Calculated properties

Formula, Symmetry, System, Method, Remark, Result
In-Zn-O in the amorphous phase (In:Zn at. ratio 1:3), -, "O atom (bonded to 2 In and 2 Zn; 3.21 Å from the defect) at an O vacancy (charge 0; the missing O was bonded to 2 In and 1 Zn; nearest metals Zn at 1.2 Å, In at 1.9 Å, In at 2.1 Å, Zn at 3.2 Å and Zn at 3.4 Å)", r2SCAN, such values missed their lab check; a learned potential made the glass, ¹⁷O C_Q -3.27 MHz; quadrupolar asymmetry parameter ηQ 0.72
AlCTa₂, P6₃/mmc, Rhᵢ center, r2SCAN, not checked against measurements, Rh defect formation energy (reference: elemental bulk Rh) 0.21 eV
magnesium oxide (MgO), -, "Zr(Mg) center, spin magnetic moments of 0 and 1 μB in charge states +2 and +1, respectively", DD-r2SCAN, "the carrier changes its orbital on the way; from an extrapolated curve; such barriers missed their lab check, and real ones can be far lower", classical barrier for electron capture at charge state +2 (configuration-coordinate diagram) 0.32 eV
chlorine adatom defect on an unsupported 2H-WS₂ monolayer with 4% in-plane biaxial tensile strain, -, -, HSE06, a charge is only barely stable; such values missed their lab check, (+/0) thermodynamic transition level above the valence band edge 0.11 eV; (+/0) thermodynamic transition level below the conduction band edge 1.26 eV; vacuum-referenced (+1/0) charge transition level -5.77 eV
a-In–Ga–Zn–O with cation ratio In:Ga:Zn = 10:1:1, -, "In atom (bonded to 6 O; 3.90 Å from the defect) at an O vacancy (charge 0; the missing O was bonded to 4 In; nearest metals In at 1.4 Å, In at 2.1 Å, In at 2.2 Å, In at 2.5 Å and In at 3.8 Å)", HSE06 on r2SCAN geometries, "such values missed their lab check, which had only other elements; a learned potential made the glass; it may ionize in a larger cell", ¹¹⁵In NQCC (C_Q) -202 MHz
gaseous AcOtBu, -, name: tert-butyl acetate, binary-encounter-Bethe (BEB) theory on G0W0 levels//ωB97X-D3(BJ), this method missed its lab check, maximum total EI cross section 19.3 Å²
ordered Mg₀.₇₅Cd₀.₂₅Te, P4̄3m, "Ni(Cd) center, atomically ordered alloy", HSE06, this method missed its lab check, highest stable charge state 0.00 e; minimum stable charge state -1 e
reaction Ni(CH2CHCH2)Cp(g) + 21 O3(g) → Ni(s) + 8 CO2(g) + 21 O2(g) + 5 H2O(g), -, -, CCSD(T) with measured sublimation enthalpies, -, enthalpy of reaction at 298 K -79.80 eV
clean Cu(111), -, "reaction MoF6 → MoF5* + F* (dissociative adsorption), A = 0.88 nm² per surface cell", RPBE//r2SCAN+rVV10, not checked against measurements, "energy of adsorption before reaction, with negative values for bound states 0.02 eV"
silicon (Si), -, "Mnᵢ–B(Si) center, q = 0, point group Cs, approximately C_3v", PBEsol at r2SCAN's lattice, -, "B–Si separation averaged over 4 neighbours of the defect's boron atom (64-site supercell, single-k-point sampling) 2.114 Å"
"BSG (Si₃₀B₈O₇₂, B:Si = 4:15)", -, "one H2O molecule, at one cell's bottleneck, in a ring of 6 Si, 2 B and 8 O atoms, centred 2.18 Å from the nearest atom of the undisturbed glass, closest contact H to O 1.62 Å", r2SCAN+rVV10, not checked against measurements; the glass is a bond-switching model, "gas permeation barrier, taken as the maximum insertion energy along the easiest path through the glass with respect to the free gas 0.35 eV; Ea for diffusion (highest transition state on the easiest route through the glass vs. the most stable site) 0.95 eV; zero-point vibrational energy correction to the permeation barrier height 0.12 eV"
amorphous InGaZnO4 (cooled at 3 K/ps), -, "O atom (bonded to 2 In and 1 Ga; to 2 In and 2 Ga without the defect; 2.98 Å from the defect) at an O vacancy holding one H (charge +1; as H on metal; the missing O was bonded to 1 In, 1 Ga and 1 Zn; nearest metals Ga at 1.9 Å, Zn at 1.9 Å, In at 2.2 Å, Ga at 3.5 Å and Ga at 3.5 Å)", r2SCAN, such values missed their lab check; a learned potential made the glass, ¹⁷O C_Q 4.01 MHz; quadrupolar asymmetry parameter ηQ 0.34
reaction Ir(MeCp)(chd)* + H* → Ir(chd)* + MeCpH* on Ir(211) precovered with 5.5 H per nm², -, "1.82 nm² cell, MeCpH: 1-methylcyclopentadiene, chd: 1,3-cyclohexadiene", harmonic transition-state theory on RPBE//rev-vdW-DF2, "an adsorbate's ring lies on the surface, and has nearly left its metal; the barrier may be too low, as DFT didn't follow the whole path; a lower path may have been missed; may be too fast, as any rise to the separated fragments isn't counted", "common logarithm of the rate constant of the forward reaction in s⁻¹ per site, at 200 °C and unit coverages 7.2; common logarithm of the rate constant of the forward reaction in s⁻¹ per site, at 300 °C and unit coverages 8.3; common logarithm of the rate constant of the forward reaction in s⁻¹ per site, at 400 °C and unit coverages 9.1"
"aqueous cleavage of the Si-Si bond of Si(OH)F-Si on an edge of a ten-atom silicon cage capped with H, as on a (100) face (a cluster model of silicon), by HF₂⁻ with NH₄⁺", -, "extra explicit H2O: 3, etchant: 1 mol/L, preassociated, mechanism: associative", ωB97M-V/C-PCM//B3LYP-D4, this method missed its lab check, Gibbs energy of activation at 25 °C taken as the largest increase from the reactants or any preceding minimum 45.4 kJ/mol; log10 of the per-bond transition state theory rate in s⁻¹ at 25 °C with 1 M preformed etchant complex 4.8
gallium nitride (GaN), -, "V(N)–O(N) center, net spin moment: 0 μB for charge +2, 1 μB for charge +1, metastable defect configuration for charge +2", HISS + one-dimensional multiphonon theory with HSE06 coupling, "the pair isn't bound at some charges; from an extrapolated curve; such values missed their lab check badly, and real capture can be far faster", direct MPE electron capture cross section at room temperature (initial charge +2) 2.6e-14 cm²
"bare Ge(100), with buckled dimers (p(2×2))", -, "surface Ge atom (bonded to 3 Ge, and to As of the adsorbate; 0.7 Å below the adsorbate-free surface's top heavy atom) beside intact adsorbed AsH3, coverage 0.78 per nm²", PBEsol ΔSCF on r2SCAN+rVV10 geometries, "its lab check passed, but had no case like this; a 3p hole stands in for the 3d one; at best metastable, as a reacted form is lower", "Ge 3d5/2 binding energy (referenced to the vacuum level of the adsorbate-free surface, calibrated to one measured line) 34.15 eV; ΔEB(Ge 3d5/2) relative to the substrate line 0.32 eV"
interstitial H near the SiO₂/GaN interfaces on both polar faces, -, "1.6 Å into the amorphous SiO2 from interface 1, the Ga face, (0001), of GaN against SiO2, bonded to 1 O at charge +1, bonded to 1 Ga at charge -1, Fermi level at the VBM of GaN, against H2 molecules", r2SCAN, one site in one model; not checked against measurements, formation energy (q = +1) -1.87 eV; formation energy (q = -1) 1.76 eV
amorphous GeO2, -, "reaction Ge-O + HCl → Ge-Cl + H-O of one molecule with one Ge-O bond, at one 1.75 Å bond picked for a low transition state, with the attacked Ge bonded to 4 O, and the leaving O to 2 Ge at an angle of 128° to the bond, in the product", r2SCAN+rVV10, a learned potential made the glass, partial charge of the attacked germanium from Bader analysis 2.39 e; net Bader charge on the departing O -1.20 e; Bader charge on the Cl atom of the molecule -0.48 e; Bader effective charge of the H atom that undergoes transfer 0.63 e
parallel bilayer of WSi₂N₄ midway between AbBcBbA BcCaCcB and AbBcBbA CaAbAaC stacking, -, "under -4% biaxial strain, stacking listed bottom to top, anions in uppercase", r2SCAN+rVV10, not checked against measurements, E − E(AbBcBbA BcCaCcB) 9.40 meV per unit cell; interlayer separation measured between the facing planes of atoms 3.060 Å
4H-silicon carbide, -, "F(C)–C(Si) center, on h-site Si and k-site C, then h-site C and h-site Si after taking an electron, spin moment 1 μB for charge -2 and 0 μB for charge -3, metastable state at charge -3", HSE06, one charge is never the lowest (negative U), ΔQ (-2/-3) 1.49 amu^½ Å; ΔR_max between charge states -2 and -3 0.27 Å
A-type lanthanum oxide, -, "Al(La) center, charge -1, Cs but nearly C3v symmetry, local vibrational mode: the 3rd highest of 4, mostly of atoms other than the defect's Al", RPBE at r2SCAN's lattice, "its lab check passed, but had no case like this", harmonic vibrational frequency 644 cm⁻¹
α-quartz SiO₂(101̄0) surface with 7.6 vicinal Si-OH groups per nm², -, "etch step (*O)3Si(OH) + HCl(g) → (*O)2SiCl(OH) + *OH (HCl breaking the Si-O back bond), simulation cell of 1.31 nm²", r2SCAN+rVV10, -, "computed Eg of the thin slab before reaction, surface states included 6.44 eV; computed energy gap Eg of the thin slab with its surface states at the transition state 5.28 eV; computed Eg of the thin slab with adsorbed products, surface states included 6.09 eV"
In-Zn-O in the amorphous phase (In:Zn at. ratio 2:1), -, "O atom (bonded to 2 In and 2 Zn at 1.94 to 2.24 Å) (the higher in coupling of 2 such), defect-free, melt-quenched sample 7", HSE06 on r2SCAN geometries, such values missed their lab check; a learned potential made the glass, ¹⁷O C_Q -2.05 MHz
gaseous SnHCl, -, name: chlorohydridotin, G0W0@ωB97X-D3(BJ)//ωB97X-D3(BJ), -, "ionization energy of occupied level 1, counted from the highest, degenerate levels grouped 9.4 eV"